crystal	system	theory	remark	transition level above valence band of In0.5Ga0.5As (+2/+1) [eV]	transition level above valence band of In0.5Ga0.5As (+1/0) [eV]
As_Ga close to the Al2O3–In0.5Ga0.5As(001) interface, In0.5Ga0.5As As-terminated	5.5 Å into the In0.5Ga0.5As from interface 1, the upper As-terminated (001) face of In0.5Ga0.5As against Al2O3	HISS	one site in one model; the same calculation in HSE06 missed its lab check	0.23	0.46